DFT results

| Formula | Method | Work of separation (WoS) [J m-2] | Minimum interfacial distance [Å] | Interface dipole barrier [eV] |
|---|---|---|---|---|
| FeAs₂(010) (Pnnm) grown on ZnPdF₆(011̄2) (R3̄) | r2SCAN+rVV10 | 1.68 | 1.74 | -2.60 |